DFT results

PBEsol predicts that the (100) surface of Au7 Ge2 In1 (space group I4/mmm, #139) (4.3 Å film) (remark: doubtful: the cells may differ in a second way, such as a distortion that only some of them made, so their differences needn't come from the stated change) has a surface formation energy of 0.75 J/m².

HSEsol gives In2TiF6 (space group C2/m) a calculated minimum vertical band gap of 2.515 eV.

PET-OMat-S (machine-learned potential) gives Pb2Sn2SSe3 (space group P4mm) a formation energy per atom of -0.49 eV/atom.

LDA gives a neutral Cu-on-Ni antisite defect in Al1 Cu2 Ni1 (space group Cm, #8) (36-atom cell) a near-Fermi-level density of states (DOS, window half-width ≈ 0.4 eV) of 0.460 states/eV per atom.

PET-OMat-S+D3(BJ) (machine-learned potential) predicts that Cl-site S in Cl2 H4 O2 Sr1 (space group C2/c, #15) (1 in 8) has a substitution energy of 3.18 eV.

r2SCAN+D3(BJ) predicts that the (100) surface of vanadium monoxide (space group P4/nmm, #129) (4.2 Å film) has a near-Fermi-level density of states (DOS, window half-width ≈ 0.2 eV) of 0.813 states/eV per atom.

r2SCAN predicts that Te substituting for P in TiNi4P2 (space group P42/mnm) (1 in 8) has a near-Fermi-level density of states (DOS, window half-width ≈ 0.4 eV) of 0.733 states/eV per atom.

LDA predicts that the neutral Mg vacancy (next to 10 Mg and 2 Y) in Mg14 Sn1 Y1 (space group P$\bar{6}$m2, #187) (32-atom cell) has a near-Fermi-level density of states (DOS, window half-width ≈ 0.4 eV) of 0.540 states/eV per atom.